Formula  Symmetry  Case  Functional  Theoretical Eg [eV]
Ti2Ta3Si4  P21/c  on the lattice of Hf2Ta3Si4  DFT (LDA)  0.0